crystal  symmetry  case  theory  remark  highest zone-center phonon [cm-1]
Al4P2AsSb  Pmm2, No. 25  biaxial ε_∥ = -2%, (010) plane  GFN1-xTB (tight binding)  without LO-TO splitting  422
SnSi3C4  Cm, No. 8  -  PET-OMAD-S (machine-learned potential)  without LO-TO splitting  1139